Ba5SrPtHg2 (space group I4mm) by PBEsol with the coupling to phonons => linear specific heat coefficient 21.55 mJ/(mol K²)
TiCuSn (space group P63mc) by PBEsol with the coupling to phonons => linear specific heat coefficient 4.39 mJ/(mol K²)
TcSi (space group #221) by PBEsol with the coupling to phonons => linear specific heat coefficient 5.47 mJ/(mol K²)
AuRaNa (space group #63) by PBEsol with the coupling to phonons => linear specific heat coefficient 5.91 mJ/(mol K²)
IrTiSi (space group #62) by PBEsol with the coupling to phonons => linear specific heat coefficient 10.45 mJ/(mol K²)
CaLaSi4 (space group P6/mmm) by PBEsol with the coupling to phonons => linear specific heat coefficient 11.22 mJ/(mol K²)
Bi$_2$SrRa$_3$ (space group #71) by PBEsol with the coupling to phonons => linear specific heat coefficient 15.74 mJ/(mol K²)
ε-nickel nitride by PBEsol with the coupling to phonons => linear specific heat coefficient 7.37 mJ/(mol K²)
Be$_2$CuRh (space group #225) by PBEsol with the coupling to phonons => linear specific heat coefficient 4.16 mJ/(mol K²)
La$_3$CaP$_2$Te$_2$ (space group #166) by PBEsol with the coupling to phonons => linear specific heat coefficient 4.30 mJ/(mol K²)
PtLaSi (space group #109) by PBEsol with the coupling to phonons => linear specific heat coefficient 8.53 mJ/(mol K²)
ReLaSi$_2$ (space group #63) by PBEsol with the coupling to phonons => linear specific heat coefficient 6.48 mJ/(mol K²)
Zr$_6$CO$_2$ (space group #162) by PBEsol with the coupling to phonons => linear specific heat coefficient 47.24 mJ/(mol K²)
IrThP (space group #156) by PBEsol with the coupling to phonons => linear specific heat coefficient 4.93 mJ/(mol K²)
Mo2CH (space group I41/amd) by PBEsol with the coupling to phonons => linear specific heat coefficient 7.61 mJ/(mol K²)
In$_2$Nb$_3$Hf$_2$Lu (space group #123) by PBEsol with the coupling to phonons => linear specific heat coefficient 39.61 mJ/(mol K²)
Li$_4$Na (space group #139) by PBEsol with the coupling to phonons => linear specific heat coefficient 7.15 mJ/(mol K²)
Be$_2$PtLi (space group #225) by PBEsol with the coupling to phonons => linear specific heat coefficient 4.63 mJ/(mol K²)
Hg$_4$Pt (space group #229) by PBEsol with the coupling to phonons => linear specific heat coefficient 3.26 mJ/(mol K²)
AgTh$_2$ (space group #140) by PBEsol with the coupling to phonons => linear specific heat coefficient 17.41 mJ/(mol K²)
AuAg (space group #187) by PBEsol with the coupling to phonons => linear specific heat coefficient 1.66 mJ/(mol K²)
TiZr$_2$N$_3$ (space group #164) by PBEsol with the coupling to phonons => linear specific heat coefficient 8.22 mJ/(mol K²)
Al$_2$Ca$_3$Si$_4$ (space group #164) by PBEsol with the coupling to phonons => linear specific heat coefficient 12.63 mJ/(mol K²)
MoTi (space group #227) by PBEsol with the coupling to phonons => linear specific heat coefficient 14.94 mJ/(mol K²)